Simulation summary

1. Pt-Al compound Pt$_{2}$Al$_{3}$ (P$\bar{3}$m1), unsupported (0001) film with a thickness of 1.04 nm, made, atomic layers: 10, termination: Al on Pt (both faces), unrelaxed first interlayer spacing: 0.97 Å, temperature: 300 K, current direction: [1$\bar{1}$00]: RPBE on rescaled r2SCAN geometries (remark: not checked against measurements) ballistic conductance per unit width for a Fermi level shift of -0.2 eV 7.22 G₀/nm, ballistic conductance per unit width for a Fermi level shift of -0.1 eV 6.47 G₀/nm, ballistic conductance per unit width for a Fermi level shift of +0.1 eV 5.38 G₀/nm, ballistic conductance per unit width for a Fermi level shift of +0.2 eV 5.15 G₀/nm